Relaxed structures from a DFT study of interstitial Hf at the 90° Shockley partial in Si (Fd-3m)

They can include metastable forms and reference structures, such as a clean host or a free molecule. Learned potentials proposed many of the starting structures, and made any amorphous part.

The defect in the dipole's cell (HfSi576, charge +2), relaxed in r2SCAN:
577
Lattice="18.8433 -18.9121 -0.0004 21.0148 18.9121 -0.0003 0 0 15.3992" pbc="T T T"
Si 16.448 -13.001 0.032
Si 23.09 -12.977 0.043
Si 18.666 -12.208 0.032
Si 25.264 -12.135 0.042
Si 11.924 -9.86 0.023
Si 25.243 -9.793 0.001
Si 7.479 -6.653 0.043
Si 9.709 -5.789 0.041
Si 35.862 0.388 0.037
Si 30.652 3.419 0.019
Si 30.685 5.825 0.018
Si 32.93 6.648 0.026
Si 26.252 9.065 0.002
Si 28.492 9.861 0.026
Si 15.202 12.141 0.035
Si 21.77 12.202 0.024
Si 17.388 12.937 0.004
Si 23.981 12.999 0.037
Si 17.324 15.272 0.017
Si 21.011 -16.147 0.082
Si 16.547 -15.36 0.067
Si 9.7 -3.372 0.062
Si 32.033 -2.972 0.114
Si 5.08 -2.745 0.094
Si 38.074 -0.41 0.081
Si 35.351 2.721 0.064
Si 8.641 2.902 0.128
Si 4.344 3.579 0.092
Si 23.888 15.358 0.07
Si 19.476 16.139 0.053
Si 4.745 -0.39 0.243
Si 2.489 0.407 0.161
Si 9.09 0.624 0.525
Si 32.597 -0.652 0.67
Si 11.356 0.629 1.426
Si 15.731 -0.4 1.703
Si 19.887 -3.556 1.849
Si 13.148 -3.478 1.826
Si 15.447 -2.747 1.829
Si 34.731 -0.597 1.816
Si 22.336 -0.389 1.819
Si 17.99 0.388 1.776
Si 24.563 0.432 1.812
Si 18.271 2.735 1.832
Si 11.768 2.911 1.788
Si 13.983 3.594 1.812
Si 15.272 -12.264 1.947
Si 15.269 -9.877 1.921
Si 21.952 -9.837 1.923
Si 28.521 -9.791 1.881
Si 17.506 -9.081 1.916
Si 10.811 -9.03 1.949
Si 24.152 -9.02 1.921
Si 30.756 -6.78 1.896
Si 17.546 -6.713 1.881
Si 24.177 -6.671 1.89
Si 13.085 -5.859 1.877
Si 19.78 -5.916 1.881
Si 26.391 -5.883 1.885
Si 26.466 -3.533 1.857
Si 28.684 -2.752 1.904
Si 22.12 -2.743 1.853
Si 24.925 2.769 1.869
Si 20.504 3.545 1.851
Si 27.216 3.525 1.883
Si 14.048 5.934 1.852
Si 20.625 5.901 1.88
Si 27.312 5.896 1.911
Si 16.258 6.688 1.875
Si 22.854 6.702 1.893
Si 9.683 6.803 1.868
Si 16.292 9.028 1.913
Si 22.9 9.062 1.92
Si 11.904 9.809 1.872
Si 18.489 9.831 1.916
Si 25.129 9.852 1.931
Si 18.468 12.181 1.948
Si 17.693 -16.152 1.991
Si 19.891 -15.35 1.998
Si 19.785 -12.994 1.961
Si 21.985 -12.193 1.961
Si 10.828 -6.624 1.954
Si 32.951 -6.042 1.985
Si 6.326 -5.884 1.973
Si 6.257 -3.512 2.006
Si 35.107 -2.905 1.963
Si 8.475 -2.648 2.022
Si 28.788 -0.343 1.958
Si 31.726 2.663 2.001
Si 5.438 2.772 2.027
Si 34.073 3.398 1.969
Si 7.564 3.667 2.039
Si 34.044 5.813 1.95
Si 7.505 5.999 1.972
Si 29.576 6.64 1.955
Si 29.603 9.042 1.953
Si 25.115 12.221 1.957
Si 20.66 12.988 1.954
Si 20.564 15.341 1.985
Si 22.753 16.149 2.001
Si 32.945 -3.722 2.103
Si 1.423 -0.404 2.081
Si 39.026 0.401 2.051
Si 5.813 0.425 2.191
Si 31.101 0.362 2.246
Si 8.09 -0.31 2.383
Si 12.369 -0.305 3.423
Si 14.66 0.402 3.604
Si 12.028 -2.649 3.742
Si 19.046 -0.407 3.719
Si 21.284 0.41 3.749
Si 14.987 2.746 3.73
Si 10.767 3.761 3.738
Si 18.625 -9.86 3.844
Si 25.223 -9.821 3.849
Si 14.162 -9.061 3.841
Si 20.843 -9.061 3.842
Si 27.42 -9.047 3.809
Si 14.195 -6.678 3.806
Si 20.873 -6.703 3.81
Si 27.423 -6.726 3.804
Si 29.64 -6.051 3.799
Si 16.448 -5.912 3.801
Si 23.088 -5.896 3.811
Si 29.672 -3.744 3.789
Si 16.545 -3.548 3.762
Si 23.182 -3.544 3.78
Si 18.805 -2.76 3.772
Si 25.4 -2.748 3.785
Si 25.539 -0.393 3.754
Si 27.726 0.447 3.82
Si 21.579 2.758 3.781
Si 28.298 2.751 3.845
Si 17.21 3.527 3.76
Si 23.833 3.563 3.798
Si 17.322 5.881 3.795
Si 23.953 5.923 3.822
Si 10.774 6.066 3.782
Si 12.992 6.741 3.78
Si 19.535 6.685 3.809
Si 26.203 6.7 3.839
Si 19.581 9.041 3.838
Si 13.002 9.063 3.804
Si 15.209 9.803 3.846
Si 21.791 9.844 3.849
Si 21.007 -16.153 3.929
Si 16.515 -15.382 3.894
Si 16.429 -13.018 3.874
Si 23.08 -12.99 3.891
Si 18.65 -12.222 3.875
Si 25.253 -12.155 3.891
Si 11.924 -9.862 3.868
Si 7.48 -6.651 3.894
Si 9.71 -5.789 3.891
Si 9.702 -3.372 3.912
Si 5.083 -2.747 3.942
Si 37.851 -0.423 3.914
Si 35.508 0.343 3.892
Si 35.3 2.715 3.888
Si 4.339 3.57 3.94
Si 30.682 5.83 3.906
Si 32.931 6.645 3.88
Si 26.249 9.074 3.858
Si 28.491 9.864 3.881
Si 15.197 12.13 3.904
Si 21.771 12.202 3.876
Si 17.368 12.961 3.882
Si 23.982 12.997 3.886
Si 17.297 15.307 3.938
Si 23.89 15.355 3.918
Si 19.451 16.15 3.91
Si 31.79 -2.868 3.98
Si 2.499 0.405 4.003
Si 8.642 2.901 3.977
Si 30.643 3.428 3.955
Si 4.752 -0.392 4.089
Si 31.154 -0.628 4.401
Si 9.09 0.623 4.375
Si 11.355 0.629 5.277
Si 28.964 -0.643 5.436
Si 15.728 -0.4 5.56
Si 17.985 0.387 5.639
Si 11.767 2.912 5.639
Si 28.518 -9.794 5.731
Si 30.741 -6.786 5.731
Si 17.555 -6.7 5.731
Si 24.15 -6.706 5.74
Si 13.087 -5.86 5.728
Si 19.788 -5.909 5.733
Si 26.354 -5.942 5.727
Si 19.892 -3.551 5.702
Si 26.401 -3.611 5.71
Si 13.15 -3.478 5.677
Si 28.606 -2.931 5.687
Si 15.448 -2.747 5.682
Si 22.125 -2.742 5.709
Si 22.332 -0.388 5.685
Si 24.557 0.43 5.695
Si 18.27 2.734 5.686
Si 24.918 2.771 5.73
Si 20.502 3.545 5.709
Si 13.981 3.596 5.662
Si 14.046 5.935 5.703
Si 20.623 5.902 5.734
Si 16.258 6.682 5.725
Si 9.682 6.802 5.719
Si 11.902 9.81 5.727
Si 17.674 -16.154 5.824
Si 19.876 -15.358 5.838
Si 13.083 -13.025 5.805
Si 19.773 -13.003 5.805
Si 15.31 -12.219 5.797
Si 21.973 -12.206 5.808
Si 21.937 -9.853 5.772
Si 15.29 -9.847 5.77
Si 17.522 -9.063 5.765
Si 10.814 -9.03 5.799
Si 24.133 -9.047 5.77
Si 10.831 -6.624 5.803
Si 32.923 -5.992 5.808
Si 6.327 -5.884 5.824
Si 35.003 -2.777 5.839
Si 38.978 0.396 5.833
Si 27.203 3.546 5.769
Si 34.165 3.514 5.824
Si 27.308 5.911 5.773
Si 7.503 5.996 5.822
Si 22.851 6.704 5.75
Si 29.574 6.652 5.826
Si 16.293 9.02 5.761
Si 29.604 9.05 5.812
Si 22.9 9.064 5.773
Si 18.488 9.829 5.766
Si 25.128 9.858 5.786
Si 18.468 12.178 5.798
Si 25.115 12.225 5.81
Si 20.657 12.995 5.8
Si 20.565 15.352 5.831
Si 22.754 16.152 5.843
Si 32.875 -3.658 5.878
Si 6.257 -3.512 5.856
Si 8.476 -2.647 5.872
Si 1.391 -0.406 5.885
Si 34.575 -0.438 5.924
Si 31.932 2.681 5.864
Si 5.436 2.771 5.875
Si 7.563 3.665 5.889
Si 5.813 0.425 6.039
Si 8.09 -0.31 6.234
Si 32.298 0.341 6.164
Si 12.366 -0.305 7.274
Si 28.006 0.326 7.397
Si 25.719 -0.395 7.538
Si 14.655 0.404 7.458
Si 29.646 -6.052 7.647
Si 29.659 -3.75 7.622
Si 16.551 -3.545 7.615
Si 23.196 -3.535 7.637
Si 18.813 -2.759 7.627
Si 25.416 -2.74 7.629
Si 12.028 -2.649 7.592
Si 19.053 -0.407 7.58
Si 21.296 0.408 7.615
Si 14.983 2.749 7.582
Si 28.379 2.674 7.635
Si 21.581 2.757 7.636
Si 17.207 3.527 7.612
Si 10.766 3.762 7.589
Si 17.32 5.88 7.647
Si 10.774 6.068 7.633
Si 12.992 6.743 7.633
Si 16.455 -12.991 7.726
Si 23.076 -12.993 7.74
Si 18.67 -12.204 7.727
Si 25.249 -12.158 7.74
Si 11.931 -9.852 7.722
Si 18.637 -9.845 7.696
Si 25.222 -9.824 7.699
Si 14.17 -9.053 7.693
Si 20.852 -9.052 7.694
Si 27.419 -9.049 7.659
Si 14.199 -6.672 7.658
Si 20.882 -6.694 7.663
Si 27.426 -6.73 7.653
Si 7.481 -6.649 7.747
Si 16.454 -5.908 7.653
Si 23.096 -5.89 7.663
Si 9.712 -5.789 7.741
Si 23.835 3.561 7.657
Si 30.712 5.807 7.746
Si 23.955 5.921 7.675
Si 19.532 6.687 7.66
Si 26.202 6.708 7.695
Si 32.947 6.661 7.732
Si 19.579 9.042 7.687
Si 13.001 9.064 7.654
Si 26.25 9.08 7.713
Si 15.206 9.814 7.679
Si 21.789 9.848 7.698
Si 28.493 9.867 7.737
Si 15.191 12.143 7.712
Si 21.769 12.207 7.722
Si 17.363 12.98 7.713
Si 23.98 13.003 7.736
Si 17.284 15.331 7.741
Si 20.997 -16.153 7.772
Si 16.556 -15.35 7.752
Si 9.702 -3.373 7.762
Si 31.792 -2.888 7.811
Si 5.081 -2.744 7.789
Si 37.979 -0.4 7.786
Si 2.466 0.401 7.829
Si 35.74 0.409 7.771
Si 35.36 2.759 7.751
Si 8.64 2.902 7.827
Si 30.716 3.392 7.767
Si 4.332 3.567 7.787
Si 23.889 15.362 7.766
Si 19.45 16.154 7.752
Si 4.731 -0.39 7.925
Si 31.339 -0.605 8.179
Si 9.091 0.625 8.224
Si 11.354 0.631 9.127
Si 29.092 -0.592 9.207
Si 15.727 -0.4 9.411
Si 13.149 -3.478 9.527
Si 28.67 -2.875 9.525
Si 15.447 -2.747 9.532
Si 22.415 -0.388 9.516
Si 17.985 0.388 9.492
Si 24.682 0.409 9.496
Si 18.267 2.736 9.537
Si 11.766 2.913 9.489
Si 13.979 3.6 9.515
Si 15.325 -12.207 9.649
Si 15.299 -9.837 9.622
Si 21.949 -9.841 9.624
Si 28.52 -9.79 9.582
Si 17.53 -9.055 9.617
Si 24.145 -9.032 9.62
Si 30.749 -6.777 9.579
Si 17.563 -6.693 9.584
Si 24.171 -6.687 9.59
Si 32.946 -6.019 9.639
Si 13.087 -5.858 9.578
Si 19.798 -5.902 9.586
Si 26.377 -5.912 9.573
Si 26.454 -3.574 9.553
Si 19.908 -3.544 9.558
Si 22.147 -2.736 9.564
Si 24.962 2.757 9.562
Si 20.499 3.545 9.558
Si 27.258 3.506 9.561
Si 14.044 5.941 9.556
Si 20.622 5.9 9.582
Si 27.33 5.882 9.6
Si 16.255 6.689 9.571
Si 22.849 6.705 9.598
Si 9.681 6.805 9.57
Si 16.29 9.029 9.6
Si 22.899 9.066 9.621
Si 11.903 9.817 9.58
Si 18.485 9.837 9.61
Si 25.126 9.859 9.637
Si 18.465 12.189 9.631
Si 20.658 12.996 9.648
Si 17.697 -16.142 9.684
Si 19.893 -15.347 9.694
Si 13.1 -13.01 9.657
Si 19.786 -12.992 9.659
Si 21.984 -12.196 9.66
Si 10.817 -9.028 9.651
Si 10.831 -6.623 9.655
Si 6.325 -5.878 9.672
Si 32.926 -3.698 9.677
Si 6.256 -3.507 9.704
Si 35.042 -2.781 9.665
Si 8.475 -2.646 9.72
Si 34.743 -0.423 9.715
Si 39.043 0.412 9.716
Si 31.981 2.665 9.701
Si 5.431 2.772 9.723
Si 34.194 3.534 9.676
Si 7.559 3.666 9.738
Si 7.502 5.998 9.672
Si 29.594 6.631 9.663
Si 29.611 9.037 9.659
Si 25.114 12.227 9.659
Si 20.565 15.351 9.672
Si 22.755 16.154 9.694
Si 1.431 -0.399 9.759
Si 32.523 0.344 9.907
Si 5.806 0.425 9.876
Si 8.085 -0.309 10.075
Si 12.362 -0.306 11.124
Si 28.075 0.361 11.184
Si 14.651 0.403 11.306
Si 12.025 -2.649 11.442
Si 19.076 -0.406 11.417
Si 25.783 -0.389 11.403
Si 21.333 0.405 11.438
Si 14.983 2.747 11.431
Si 10.764 3.763 11.44
Si 18.643 -9.84 11.548
Si 14.171 -9.053 11.543
Si 20.86 -9.045 11.545
Si 27.427 -9.03 11.51
Si 14.199 -6.671 11.508
Si 20.894 -6.687 11.515
Si 27.44 -6.705 11.502
Si 29.655 -6.011 11.491
Si 16.454 -5.906 11.502
Si 23.112 -5.879 11.514
Si 29.714 -3.698 11.468
Si 16.551 -3.544 11.463
Si 23.229 -3.525 11.492
Si 18.813 -2.756 11.473
Si 25.462 -2.727 11.481
Si 28.394 2.693 11.476
Si 21.593 2.755 11.475
Si 17.205 3.532 11.461
Si 23.849 3.552 11.483
Si 17.317 5.887 11.495
Si 23.96 5.914 11.515
Si 10.773 6.07 11.483
Si 19.533 6.686 11.506
Si 26.212 6.684 11.526
Si 12.989 6.751 11.488
Si 19.58 9.04 11.528
Si 13 9.076 11.509
Si 15.212 9.807 11.53
Si 21.789 9.847 11.546
Si 21.008 -16.147 11.629
Si 16.565 -15.346 11.608
Si 16.461 -12.987 11.58
Si 23.084 -12.984 11.592
Si 18.676 -12.199 11.58
Si 25.256 -12.147 11.592
Si 11.932 -9.852 11.573
Si 25.231 -9.811 11.55
Si 7.478 -6.648 11.592
Si 9.709 -5.788 11.591
Si 9.699 -3.372 11.612
Si 31.887 -2.946 11.611
Si 5.083 -2.744 11.64
Si 35.773 0.408 11.627
Si 35.37 2.758 11.605
Si 30.738 3.362 11.608
Si 4.34 3.575 11.641
Si 30.725 5.789 11.591
Si 32.953 6.659 11.582
Si 26.253 9.064 11.554
Si 28.491 9.867 11.575
Si 15.207 12.133 11.554
Si 21.771 12.205 11.569
Si 17.375 12.974 11.56
Si 23.981 13.001 11.585
Si 17.301 15.324 11.577
Si 23.891 15.359 11.614
Si 19.465 16.152 11.603
Si 38.011 -0.401 11.652
Si 2.511 0.411 11.687
Si 8.638 2.904 11.677
Si 31.59 -0.644 11.832
Si 4.758 -0.387 11.78
Si 9.081 0.624 12.073
Si 29.458 -0.488 12.812
Si 11.348 0.629 12.976
Si 15.731 -0.4 13.252
Si 17.991 0.389 13.325
Si 24.68 0.416 13.337
Si 11.764 2.911 13.338
Si 28.523 -9.781 13.43
Si 17.56 -6.696 13.432
Si 24.19 -6.665 13.444
Si 30.758 -6.747 13.419
Si 13.086 -5.86 13.428
Si 19.795 -5.903 13.432
Si 26.403 -5.872 13.424
Si 13.148 -3.478 13.376
Si 19.904 -3.545 13.401
Si 26.508 -3.523 13.425
Si 28.728 -2.757 13.356
Si 15.446 -2.747 13.379
Si 22.143 -2.735 13.404
Si 22.414 -0.387 13.36
Si 18.273 2.737 13.381
Si 24.946 2.761 13.407
Si 20.507 3.546 13.399
Si 27.237 3.492 13.401
Si 13.978 3.595 13.362
Si 14.046 5.934 13.402
Si 20.624 5.903 13.428
Si 27.324 5.873 13.447
Si 16.255 6.691 13.424
Si 22.854 6.701 13.441
Si 9.684 6.811 13.421
Si 11.901 9.835 13.439
Si 17.699 -16.142 13.542
Si 13.092 -13.025 13.51
Si 19.79 -12.987 13.512
Si 15.319 -12.216 13.501
Si 21.989 -12.187 13.512
Si 15.294 -9.844 13.472
Si 21.958 -9.831 13.476
Si 17.526 -9.059 13.467
Si 10.813 -9.03 13.499
Si 24.157 -9.014 13.471
Si 10.829 -6.624 13.504
Si 32.97 -6.043 13.494
Si 6.324 -5.882 13.522
Si 32.967 -3.729 13.51
Si 35.075 -2.798 13.516
Si 34.188 3.511 13.531
Si 7.506 6.004 13.523
Si 29.579 6.644 13.487
Si 16.29 9.032 13.456
Si 29.604 9.045 13.496
Si 22.9 9.062 13.468
Si 18.491 9.823 13.456
Si 25.129 9.852 13.48
Si 18.476 12.169 13.473
Si 25.114 12.222 13.507
Si 20.664 12.988 13.497
Si 20.575 15.342 13.521
Si 22.762 16.152 13.544
Si 19.896 -15.342 13.55
Si 6.254 -3.51 13.556
Si 8.473 -2.646 13.572
Si 1.464 -0.398 13.603
Si 34.773 -0.439 13.563
Si 39.093 0.418 13.557
Si 31.965 2.648 13.578
Si 5.437 2.775 13.577
Si 7.564 3.67 13.591
Si 5.807 0.427 13.741
Si 32.491 0.311 13.803
Si 8.085 -0.309 13.934
Si 12.366 -0.306 14.97
Hf 30.112 -0.995 15.218
Si 14.658 0.402 15.151
Si 16.547 -3.547 15.31
Si 23.2 -3.534 15.334
Si 18.808 -2.759 15.317
Si 25.422 -2.732 15.33
Si 12.026 -2.649 15.291
Si 19.062 -0.407 15.257
Si 25.65 -0.388 15.31
Si 21.311 0.407 15.275
Si 27.877 0.368 15.261
Si 14.986 2.746 15.278
Si 21.588 2.756 15.324
Si 17.209 3.53 15.308
Si 23.843 3.556 15.334
Si 10.767 3.761 15.289
Si 17.321 5.885 15.344
Si 10.775 6.067 15.331
Si 12.994 6.741 15.331
Si 18.635 -9.849 15.397
Si 14.163 -9.061 15.392
Si 20.852 -9.051 15.394
Si 27.448 -9.009 15.361
Si 14.195 -6.677 15.358
Si 20.884 -6.694 15.362
Si 27.451 -6.669 15.356
Si 29.691 -6.001 15.36
Si 16.449 -5.911 15.351
Si 23.099 -5.885 15.361
Si 29.726 -3.64 15.359
Si 28.323 2.699 15.35
Si 23.958 5.916 15.364
Si 19.535 6.688 15.357
Si 26.21 6.686 15.375
Si 19.579 9.043 15.385
Si 13.006 9.063 15.351
Si 15.211 9.811 15.391
Si 21.791 9.844 15.396
